First-principles data

At the HSE06 hybrid DFT level, the (001) surface of alpha-cristobalite GeO2 in P41212 (9.0 Å film) shows an electron affinity of 5.23 eV.

At the PBEsol+DMFT level, Ge_As in tetragonal Ru2BaAsP in I4mm, tetragonal (1 out of 5) shows a largest lasting moment of a d shell in the paramagnet of 0.061 μB and a largest instantaneous moment of a d shell of 1.449 μB.